DFT results

CaTiN2 (space group P4/nmm)
functional: r2SCAN meta-GGA
mean surface energy of the equilibrium shape: 1.26 J/m²
share of the equilibrium shape on its main form of face: 46 %
flatness of the equilibrium shape: 1.17
elongation of the equilibrium shape: 1
sphericity of the equilibrium shape: 0.92
formation energy of a 5 nm particle: -1.501 eV per atom

CaNdNi2 (space group R3m)
functional: r2SCAN meta-GGA
mean surface energy of the equilibrium shape: 0.74 J/m²
share of the equilibrium shape on its main form of face: 47 %
flatness of the equilibrium shape: 2.34
elongation of the equilibrium shape: 1
sphericity of the equilibrium shape: 0.83
formation energy of a 5 nm particle: -0.025 eV per atom

ScHfCo2 (space group Fm-3m)
functional: r2SCAN meta-GGA
mean surface energy of the equilibrium shape: 2.20 J/m²
flatness of the equilibrium shape: 1
elongation of the equilibrium shape: 1
sphericity of the equilibrium shape: 0.95
formation energy of a 5 nm particle: -0.110 eV per atom

C11b Hf2Cu
functional: r2SCAN meta-GGA
mean surface energy of the equilibrium shape: 2.04 J/m²
flatness of the equilibrium shape: 1.11
elongation of the equilibrium shape: 1
sphericity of the equilibrium shape: 0.96
formation energy of a 5 nm particle: 0.142 eV per atom

BaNbAsO5 (space group Pnma)
functional: r2SCAN meta-GGA
mean surface energy of the equilibrium shape: 0.49 J/m²
share of the equilibrium shape on its main form of face: 54 %
flatness of the equilibrium shape: 2.44
elongation of the equilibrium shape: 1.09
sphericity of the equilibrium shape: 0.79
formation energy of a 5 nm particle: -2.500 eV per atom

CsCl-type LuMg, face: (1 0 0)
functional: r2SCAN meta-GGA
mean surface energy of the equilibrium shape: 1.14 J/m²
flatness of the equilibrium shape: 1
elongation of the equilibrium shape: 1
sphericity of the equilibrium shape: 0.96
formation energy of a 5 nm particle: 0.183 eV per atom

Na2MgSb4O12 (space group R-3)
functional: r2SCAN meta-GGA
mean surface energy of the equilibrium shape: 0.67 J/m²
share of the equilibrium shape on its main form of face: 53 %
flatness of the equilibrium shape: 3.62
elongation of the equilibrium shape: 1
sphericity of the equilibrium shape: 0.72
formation energy of a 5 nm particle: -1.747 eV per atom

scandium niobate (space group C2/m)
functional: r2SCAN meta-GGA
mean surface energy of the equilibrium shape: 0.79 J/m²
share of the equilibrium shape on its main form of face: 41 %
flatness of the equilibrium shape: 1.02
elongation of the equilibrium shape: 1.25
sphericity of the equilibrium shape: 0.83
formation energy of a 5 nm particle: -3.242 eV per atom